compound & symmetry & theory & remark & result \\
\hline
CsCNS & Pbcm & LDA & doubtful & harmonic average of the effective mass of holes over crystal directions 1.998 m₀ \\
PbHfS$_{3}$ & Pm-3m & WC & doubtful & harmonic average of the effective mass of holes over crystal directions 0.758 m₀ \\
NaBaZnSb & F-43m & mBJ & doubtful & harmonic average of the effective mass of holes over crystal directions 0.531 m₀ \\
SrBa2PbTe4 & P2/m & r²SCAN & - & harmonic average of the effective mass of holes over crystal directions 0.637 m₀; polycrystalline shear modulus in the Voigt-Reuss-Hill approximation 19.65 GPa; Hill-averaged Young's modulus 49.47 GPa; Voigt-Reuss-Hill Poisson ratio ν$_{VRH}$ 0.259; longitudinal acoustic velocity (polycrystalline average) 3.288 km s⁻¹ \\